Simulation summary

compound, space group, system, method, remark, result
CuAl2-type Ta2Ni, I4/mcm, "In substituting for Ni, 1 in 8", r2SCAN+rVV10, -, N(E) within ~0.4 eV of EF 0.825 states/eV per atom
Ti3NbAl12, Im-3m, -, vdW-DF, -, N(E) within ~0.4 eV of EF 0.572 states/eV per atom
ScTiCu4GaAl, P4/mmm, "neutral aluminum vacancy, 32-atom cell", HSE06, -, N(E) within ~0.4 eV of EF 0.284 states/eV per atom
ordered Mg2.5Zn0.5Ga, P63/mmc, "copper on the zinc site, 1 in 6", PBEsol, -, N(E) within ~0.4 eV of EF 0.282 states/eV per atom
Sc2TiN3, I4/mmm, "phosphorus on the nitrogen site (next to 5 Sc and 1 Ti), 1 in 15", PBEsol, -, N(E) within ~0.4 eV of EF 0.233 states/eV per atom
3R-TaSe2, R3m, "In substituting for Ta, 25% In", HSE06+D3(BJ), -, N(E) within ~0.4 eV of EF 0.095 states/eV per atom
TaMoS4, R3m, "Sb substituting for Ta, 1 in 4", r2SCAN, doubtful, N(E) within ~0.4 eV of EF 0.228 states/eV per atom
TiSn3S4Te4, C2/m, "neutral native tellurium interstitial, 36-atom cell", HSE06, -, N(E) within ~0.4 eV of EF 0.297 states/eV per atom
TaMoN, P4/nmm, "selenium on the nitrogen site, 12.5% Se", PBEsol, -, N(E) within ~0.4 eV of EF 0.290 states/eV per atom
Cu3SbSe4, I-42m, "silicon on the copper site (site 2 of 2), 1 in 24", SG4, -, N(E) within ~0.4 eV of EF 0.409 states/eV per atom
Nb2IrSi2, C2/m, -, HSE12s, -, N(E) within ~0.4 eV of EF 0.343 states/eV per atom
SrLa2InN, P2/m, -, HSE06, -, N(E) within ~0.4 eV of EF 0.380 states/eV per atom
NiAgIn4, P4/mmm, "neutral nickel vacancy, 24-atom cell", PBEsol, -, N(E) within ~0.4 eV of EF 0.413 states/eV per atom
HfRhAl, Pnma, -, HSE06, -, N(E) within ~0.4 eV of EF 0.369 states/eV per atom
vanadium disulfide, P63mc, -, vdW-DF-C09, -, N(E) within ~0.4 eV of EF 0.596 states/eV per atom
AgAl, P21/m, "neutral interstitial neon atom, 32-atom cell", r2SCAN+rVV10, -, N(E) within ~0.4 eV of EF 0.221 states/eV per atom
dimanganese nitride, P-31m, "neutral manganese vacancy, 27-atom cell", HSE06, -, N(E) within ~0.4 eV of EF 0.342 states/eV per atom; spin polarization P close to the Fermi level -9.97 %; net magnetic moment of the simulation cell (spin only) 48.46 μ_B; maximum site-projected spin moment 2.958 μ_B
orthorhombic ruthenium diboride, -, -, TM, -, N(E) within ~0.4 eV of EF 0.246 states/eV per atom
Y2Pt9Sb, P4/mmm, "lutetium on the yttrium site, 1 in 4", HSE03, -, N(E) within ~0.4 eV of EF 0.408 states/eV per atom
La2Ni4GeP3, Cmm2, "As substituting for P (site 3 of 3), 1 in 9", r2SCAN+SOC, -, N(E) within ~0.4 eV of EF 0.496 states/eV per atom
TaNb4CN4, I4mm, "neutral Nb vacancy (site 1 of 4), 50-atom cell", r2SCAN+SOC, "doubtful: the average over energy may be far from the value at the Fermi level itself, and can even change the other way", N(E) within ~0.4 eV of EF 0.352 states/eV per atom
Ca2Au3InAl4, P-4m2, "neutral In-on-Au antisite (4-fold site), 30-atom cell", HSE06, -, N(E) within ~0.4 eV of EF 0.344 states/eV per atom
Ga6N3P2As, Pm, "neutral nitrogen vacancy (site 1 of 3), 24-atom cell", r2SCAN+D3(BJ), -, N(E) within ~0.4 eV of EF 0.113 states/eV per atom
La4GeP2, Cmcm, -, PBEsol, -, N(E) within ~0.4 eV of EF 0.688 states/eV per atom; G_Hill 25.17 GPa; isotropic Young's modulus in the Voigt–Reuss–Hill (VRH) scheme 66.36 GPa; polycrystalline Poisson's ratio ν (Hill average) 0.318; longitudinal wave velocity of the polycrystalline aggregate 4.075 km s⁻¹; polycrystalline transverse sound velocity 2.104 km s⁻¹
TiGaAl, I41/amd, -, MGGAC, -, N(E) within ~0.4 eV of EF 0.394 states/eV per atom
MgRh4NiIn2, P4/mmm, "neutral Rh-on-Ni antisite, 32-atom cell", PBEsol, -, N(E) within ~0.4 eV of EF 0.789 states/eV per atom; spin polarization P close to the Fermi level -23.43 %; net magnetic moment of the simulation cell (spin only) 6.417 μ_B; maximum site-projected spin moment 0.914 μ_B
ordered Si1.5Sn0.5C, P3m1, -, optPBE-vdW, -, N(E) within ~0.4 eV of EF 0.125 states/eV per atom
Hf3Zr6N, Cmc21, -, HSE06, -, N(E) within ~0.4 eV of EF 0.526 states/eV per atom
Ca4GaSb, P4/mmm, "neutral calcium vacancy, 24-atom cell", r2SCAN, -, N(E) within ~0.4 eV of EF 0.535 states/eV per atom
Ba2Au5Ag5, Pmmm, "neutral silver vacancy (next to 3 Ag and 5 Au), 24-atom cell", PBEsol, -, N(E) within ~0.4 eV of EF 0.385 states/eV per atom
Mg3Pt3Al2, P63/mcm, -, optPBE-vdW, -, N(E) within ~0.4 eV of EF 0.370 states/eV per atom
CaZrP2, R-3m, "titanium on the zirconium site, 1 in 7", PBEsol, -, N(E) within ~0.4 eV of EF 0.200 states/eV per atom